| Compound | Space group | Method | Remark | Energy of mixing from MnNi3Se4 and MnNi3Te4 in the P-43m structure [meV/atom] |
|---|---|---|---|---|
| MnNi3Te2Se2 | Cmm2 | DFT (LDA) | doubtful: it includes the strain energy of another functional's geometry | 4.666 |